hydroxylated monoclinic HfO2(-111), with 2.3 terminal OH, 2.3 bridging OH and 2.3 H2O per nm², C atom (in C2H6Ga; bonded to 3 H and Ga; one of 2 alike) of the adsorbed product of the step O-H* + GaMe3 → O-GaMe2* + CH4, coverage 0.76 per nm² / PBEsol ΔSCF on r2SCAN+rVV10 geometries (remark: its lab check passed, but had no case like this; the product may have lower forms) / C 1s BE (vs. E_vac of the adsorbate-free surface, one-point calibration to experiment): 288.69 eV
hydroxylated α-Al2O3(1-102), with 4.1 terminal OH and 4.1 bridging OH per nm², recoil ejection of Al(OH) from the surface, kick along the outward normal to the group Al(OH) as a whole, which has 5 Al-O bonds to the surface and whose Al lies 2.26 Å below the highest atom, 1.22 nm² cell at 0 K, one trajectory after a recoil of 20.88 eV / r2SCAN molecular dynamics / magnetic moment enclosed by the atom-centred spheres of the Al(OH) at a simulation time of 53.32 fs: 0.30 Bohr magnetons / magnetic moment enclosed by the atom-centred spheres of the Al(OH) at a simulation time of 65.32 fs: 0.28 Bohr magnetons / magnetic moment enclosed by the atom-centred spheres of the Al(OH) at a simulation time of 80.32 fs: 0.22 Bohr magnetons / magnetic moment enclosed by the atom-centred spheres of the Al(OH) at a simulation time of 95.32 fs: 0.16 Bohr magnetons
β-Si3N4(0001) slab terminated by 6.0 OH and 6.0 NH per square nanometer of surface, C atom (in C16H40N4Ta, which has no bond to the surface; bonded to N and 3 C) of reacted Ta(NtBu)(NEt2)3 (turned into C16H40N4Ta (with H from the slab, with no bond to the surface)), coverage 0.67 per nm² / HSE06 ΔSCF on r2SCAN+rVV10 geometries (remark: its lab check passed, but had no case like this; the surface is metastable, as it has a lower form; other products may be lower) / C 1s BE (vs. E_vac of the adsorbate-free surface, one-point calibration to experiment): 292.05 eV
A-type La2O3, Y(La)–H(i), charge +1, atom: O with 1 H at 0.98 Å, 5 La at 2.71 to 2.93 Å, 1 O at 2.87 Å and 1 Y at 3.09 Å, 1.0 Å from the defect / PBEsol ΔSCF on r2SCAN geometries (remark: such values missed their lab check) / O 1s core-level shift relative to the same site in the perfect crystal: 2.48 eV / O 1s core-level binding energy shift relative to the average over O sites in the perfect crystal: 2.22 eV